clean rutile SnO$_{2}$(110), ordered monolayer of the phosphonic acid C11H25O4P (R-PO(OH)2 → RPO3H* + H*, R = 11-hydroxyundecyl, H* on a surface anion), 4.66 molecules per nm², 2 per cell by rev-vdW-DF2 (remark: this kind of calculation missed its lab check; sensitive to the slab's thickness; such changes were mostly too negative; not every molecule is bonded to the surface; a proton has passed between the heads, so the equation gives their average form) → work function change upon coating (vacuum level shift, no band bending) -1.02 eV
reaction Si2Cl6* → 2 SiCl3* on Ni-terminated δ-Ni2Si(100) (axes b < a < c) precovered with 3.8 Cl per nm², 1.05 nm² cell by optB88-vdW//rev-vdW-DF2 (remark: the same calculation in rev-vdW-DF2 missed its lab check on clean surfaces' barriers; the layer rearranges into a higher form than its reference, and a lower one may exist; the barrier may be too high, as the path starts above the reactants' lowest state; the surface itself rearranges; only an estimate, as no saddle converged) → activation energy (E$_{a}$) relative to the adsorbed reactant state 0.60 eV
adlayer of dmap on Ni/Si-terminated NiSi(010) (axes b < a < c), 1.16 nm² cell, dmap: 1-dimethylamino-2-propoxide by r²SCAN+rVV10//rev-vdW-DF2 (remark: not checked against measurements; a wider cell binds a lone adsorbate more strongly) → ⟨ΔE$_{f}$⟩ per adsorbate at 0.9 nm⁻² vs. CH$_{4}$(g), H$_{2}$O(g), NH$_{3}$(g), H$_{2}$(g) 2.52 eV
Al(Me-amd)Cl$_{2}$ on CoAl(110) terminated by both Al and Co, Me-amd: N,N'-dimethylacetamidinate by detailed balance with unit sticking on optB88-vdW//rev-vdW-DF2 (remark: the same calculation in rev-vdW-DF2 missed its lab check on binding energies) → log₁₀ of the desorption rate coefficient in s⁻¹ at 200 °C -0.6
clean TiN(100), O atom (bonded to C and Si, and to Ti of the surface; O-C 1.42 Å, O-Si 1.71 Å, O-surface Ti 2.27 Å) of intact adsorbed Si(nPr)(OMe)3, coverage 0.56 per nm² by r²SCAN ΔSCF on r²SCAN+rVV10 geometries (remark: not checked against measurements) → initial-state part of the O 1s shift (relative to O bonded to C and Si in gaseous Si(nPr)(OMe)3, after adding the adsorbate-free surface's work function) 0.72 eV
lone Au adatom on 1.5% biaxially compressed Al(111) by GGA-PBEsol (remark: not checked against measurements) → hopping diffusion barrier E$_{hop}$ along the lowest-barrier direction 0.095 eV, exchange diffusion barrier with a surface atom 0.618 eV
lattice diffusion of Cu in Ru by r²SCAN (remark: this method missed its lab check) → activation enthalpy of diffusion, including any defect formation enthalpy 4.74 eV
a Si dangling bond (backed by one Ge, one O and one Si) near the interface of SiO2 on Si0.5Ge0.5(001) strained to Si, 0.7 Å into the Si0.5Ge0.5 from interface 2, total charge 0, reaction: Si-H + H′2 → Si-H′ + HH′ by r²SCAN+rVV10 + transition-state theory with a kT/h prefactor (remark: one path at one site in one model; the products have a lower arrangement; the same calculation in HSE06 missed its lab check) → log10 of the backward rate constant in s⁻¹, including ZPE correction, at 125 °C -3.9, log10 of the backward rate constant in s⁻¹, including ZPE correction, at 400 °C 3.2
N dangling bond (backed by two Si) near the interface of Si3N4 on GaN(1-100), 3.1 Å into the amorphous Si3N4 from interface 1, total charge 0, reaction: N• + H2 → N-H + H by HISS (remark: one path at one site in one model; not checked against measurements) → barrier for the forward reaction 0.28 eV, reverse energy barrier 0.89 eV, reaction energy -0.60 eV
amorphous InGaZnO4 (cooled at 270 K/ps), Ga atom (bonded to 4 O; to 5 O without the defect; 2.70 Å from the defect) at interstitial H (charge +1; as a hydroxyl; nearest metals Zn at 2.3 Å, Zn at 2.6 Å, In at 2.7 Å, Ga at 2.7 Å and Zn at 2.7 Å) by LAK on r²SCAN geometries (remark: such values missed their lab check; a learned potential made the glass) → ⁷¹Ga C_Q 12.8 MHz
amorphous In-Zn mixed oxide with a molar In-to-Zn ratio of 1:5, O atom (neighbours Zn at 1.91 Å (which has 4 O), Zn at 1.96 Å (4 O), Zn at 2.02 Å (4 O), Zn at 2.02 Å (3 O); 2.6 Å from the defect) at an O vacancy holding one H (charge -1; as H on metal; the missing O was bonded to 4 Zn; nearest metals Zn at 1.7 Å, Zn at 1.8 Å, Zn at 1.9 Å, Zn at 2.1 Å and Zn at 3.2 Å) by r²SCAN (remark: not checked against measurements; a learned potential made the glass; it may ionize in a larger cell; metals trap two of the electrons, and in HSE06 such forms are almost never as stable as charge +1; without the cell's charged background, about 0.2 eV higher per unit of positive charge; with the core hole its sign may differ) → initial-state O 1s binding energy relative to the average for oxygen in the defect-free film -0.13 eV, O 1s binding energy shift without final-state effects, relative to the same atom in the absence of the defect -0.29 eV
gas-phase dissociative electron attachment e⁻ + SbH2(OtBu) → SbH2 + OtBu⁻ by ωB97M-V//ωB97X-D3(BJ) (remark: not checked against measurements) → thermodynamic energy threshold E$_{thr}$ at 0 K 0.92 eV
atomic H adsorbed on Si-terminated tetragonal WSi2(112) precovered with 7.2 H per nm², 1.24 nm² cell by r²SCAN+rVV10//rev-vdW-DF2 (remark: the same calculation in rev-vdW-DF2 missed its lab check on clean surfaces; the layer rearranges into a higher form than its reference, and a lower one may exist) → formation energy with H$_{2}$(g) as the reference state -0.44 eV, E$_{ads}$ − E$_{ads}$(clean surface), positive if weaker 0.24 eV
cluster of 4 rhenium atoms on adsorbate-free CoSi$_{2}$(111) whose surface is a Si-Co-Si trilayer, lowest form found, unreacted with the surface by RPBE (remark: the same calculation in r2SCAN+rVV10 missed its lab check; a much lower form counts as reacted only by a slightly stretched bond; rests on an intact structure that is metastable against reacting with the surface) → per-atom dissociation energy of the supported cluster into isolated adatoms -0.47 eV, energy required to detach a single atom from the cluster onto the bare surface as an isolated adatom 0.88 eV, energy per metal atom referenced to the bulk phase of the metal 1.11 eV, cluster binding energy per atom with respect to atoms in vacuum (> 0 if bound) 5.93 eV, fragmentation energy into adsorbed clusters of 2 and 2 atoms 4.30 eV
elemental silicon, Ga$_{\mathrm{Si}}$-Cr$_{\mathrm{i}}$ complex, in its lowest form at each charge by HSE → change in defect formation energy at -1.5% volumetric strain under hydrostatic deformation, charge state 0 105 meV, change in defect formation energy at +1.5% volumetric strain under hydrostatic deformation, charge state 0 -102 meV, ΔE$_{f}$ at -2% biaxial strain in the (001) plane, lowest-energy defect orientation, q = 0 171 meV, ΔE$_{f}$ at +2% biaxial strain in the (001) plane, lowest-energy defect orientation, q = 0 -176 meV, formation enthalpy change of the defect in charge state 0 with uniaxial loading along [110] to -1% strain, preferred orientation 37 meV, formation enthalpy change of the defect in charge state 0 with uniaxial loading along [110] to +1% strain, preferred orientation -44 meV
alpha-Al2O3 in R-3c, Mo on Al's site, charge +1, spin 1, about C1 symmetry, nucleus: Al with 6 O at 1.85 to 1.97 Å, 3.28 Å from the atom with the most spin by HSE → quadrupole coupling constant C$_{Q}$(²⁷Al) 1.78 MHz, η 0.07, site spin magnetisation (Voronoi-cell integration) 0.005 electrons, local s-channel spin population (PAW-sphere projection) 0.002 electrons, spin-up minus spin-down p occupation in the atom's PAW sphere 0.003 electrons, integrated d spin density inside the atomic PAW sphere 0.001 electrons